## Nb₁₁Ti [Cmmm], under uniaxial strain of -3% in the [100] direction, other dimensions fixed
r2SCAN+SOC results
density of states within about 0.4 eV of the Fermi energy: 1.362 states/eV per atom